Calculated properties

ZnHf6Se2 (P-62m, hexagonal) was studied in r2SCAN meta-GGA, where its C_abs/V of a small sphere in water (400–700 nm) equals 14 μm²/μm³ and its C_abs/V of a small sphere in water (700–1350 nm) equals 3.6 μm²/μm³. MgPtAl2 (Cmcm) was studied in r2SCAN meta-GGA, where its C_abs/V of a small sphere in water (400–700 nm) equals 20 μm²/μm³ and its C_abs/V of a small sphere in water (700–1350 nm) equals 4.1 μm²/μm³. Y8Sb4AsSe3 (R-3m, rhombohedral) was studied in r²SCAN+rVV10, where its C_abs/V of a small sphere in water (400–700 nm) equals 12 μm²/μm³ and its C_abs/V of a small sphere in water (700–1350 nm) equals 14 μm²/μm³. Within r2SCAN meta-GGA, InPd2Ca8 (C2/m, monoclinic) is found to have a C_abs/V of a small sphere in water (400–700 nm) of 45 μm²/μm³ and a C_abs/V of a small sphere in water (700–1350 nm) of 5.9 μm²/μm³. Nb4InGaB2 (P-6m2) was studied in r2SCAN meta-GGA, where its C_abs/V of a small sphere in water (400–700 nm) equals 9.8 μm²/μm³ and its C_abs/V of a small sphere in water (700–1350 nm) equals 5.3 μm²/μm³. Ga2U (P6/mmm, hexagonal) was studied in r2SCAN meta-GGA, where its C_abs/V of a small sphere in water (400–700 nm) equals 14 μm²/μm³ and its C_abs/V of a small sphere in water (700–1350 nm) equals 4.7 μm²/μm³. InZnRhZr (F-43m, cubic) was studied in r2SCAN meta-GGA, where its C_abs/V of a small sphere in water (400–700 nm) equals 11 μm²/μm³ and its C_abs/V of a small sphere in water (700–1350 nm) equals 2.8 μm²/μm³. Within r2SCAN meta-GGA, MgZr6Zn23 (Fm-3m) is found to have a C_abs/V of a small sphere in water (400–700 nm) of 13 μm²/μm³ and a C_abs/V of a small sphere in water (700–1350 nm) of 5.1 μm²/μm³. Within r2SCAN meta-GGA, AlZn2Au2MgSc2 (P-4m2, tetragonal) is found to have a C_abs/V of a small sphere in water (400–700 nm) of 18 μm²/μm³ and a C_abs/V of a small sphere in water (700–1350 nm) of 4.8 μm²/μm³. Within r2SCAN meta-GGA, YPdAl (Pbcm) is found to have a C_abs/V of a small sphere in water (400–700 nm) of 25 μm²/μm³ and a C_abs/V of a small sphere in water (700–1350 nm) of 5.3 μm²/μm³. Within r2SCAN meta-GGA, GaZn2PtSr (Imm2, orthorhombic) is found to have a C_abs/V of a small sphere in water (400–700 nm) of 27 μm²/μm³ and a C_abs/V of a small sphere in water (700–1350 nm) of 4.5 μm²/μm³. Au3Sr3Ba (Cmcm, orthorhombic) was studied in r2SCAN meta-GGA, where its C_abs/V of a small sphere in water (400–700 nm) equals 63 μm²/μm³ and its C_abs/V of a small sphere in water (700–1350 nm) equals 7.0 μm²/μm³. Within r2SCAN meta-GGA, RuCrCaP2 (I-4m2, tetragonal) is found to have a C_abs/V of a small sphere in water (400–700 nm) of 15 μm²/μm³ and a C_abs/V of a small sphere in water (700–1350 nm) of 6.0 μm²/μm³. Zn2ScLa (P4/mmm, tetragonal) was studied in r2SCAN meta-GGA, where its C_abs/V of a small sphere in water (400–700 nm) equals 18 μm²/μm³ and its C_abs/V of a small sphere in water (700–1350 nm) equals 5.8 μm²/μm³. Pd12Ti3Mg (P4/mmm, tetragonal) was studied in r2SCAN meta-GGA, where its C_abs/V of a small sphere in water (400–700 nm) equals 8.8 μm²/μm³ and its C_abs/V of a small sphere in water (700–1350 nm) equals 2.0 μm²/μm³. BiZn2Pd8 (C2/m, monoclinic) was studied in r2SCAN meta-GGA, where its C_abs/V of a small sphere in water (400–700 nm) equals 19 μm²/μm³ and its C_abs/V of a small sphere in water (700–1350 nm) equals 4.6 μm²/μm³. Within r2SCAN meta-GGA, NiCu5In2 (P4/mmm) is found to have a C_abs/V of a small sphere in water (400–700 nm) of 23 μm²/μm³ and a C_abs/V of a small sphere in water (700–1350 nm) of 3.5 μm²/μm³. CoVTi2 (Fm-3m, cubic) was studied in r2SCAN meta-GGA, where its C_abs/V of a small sphere in water (400–700 nm) equals 8.3 μm²/μm³ and its C_abs/V of a small sphere in water (700–1350 nm) equals 4.1 μm²/μm³. NbRuPd2 (P4/mmm) was studied in r2SCAN meta-GGA, where its C_abs/V of a small sphere in water (400–700 nm) equals 8.1 μm²/μm³ and its C_abs/V of a small sphere in water (700–1350 nm) equals 2.4 μm²/μm³. AlAuV2 (I4/mmm, tetragonal) was studied in r2SCAN meta-GGA, where its C_abs/V of a small sphere in water (400–700 nm) equals 9.3 μm²/μm³ and its C_abs/V of a small sphere in water (700–1350 nm) equals 5.7 μm²/μm³. Mn6Sn2CN (P4/mmm) was studied in r2SCAN meta-GGA, where its C_abs/V of a small sphere in water (400–700 nm) equals 17 μm²/μm³ and its C_abs/V of a small sphere in water (700–1350 nm) equals 5.6 μm²/μm³. Within r2SCAN meta-GGA, ZrHfC2 (P4/mmm, tetragonal) is found to have a C_abs/V of a small sphere in water (400–700 nm) of 16 μm²/μm³ and a C_abs/V of a small sphere in water (700–1350 nm) of 6.6 μm²/μm³. Within r2SCAN meta-GGA, Al2Cu15Y2 (R-3m, rhombohedral) is found to have a C_abs/V of a small sphere in water (400–700 nm) of 23 μm²/μm³ and a C_abs/V of a small sphere in water (700–1350 nm) of 2.7 μm²/μm³. Within r²SCAN+rVV10, La5As4Te (Immm, orthorhombic) is found to have a C_abs/V of a small sphere in water (400–700 nm) of 9.7 μm²/μm³ and a C_abs/V of a small sphere in water (700–1350 nm) of 2.4 μm²/μm³.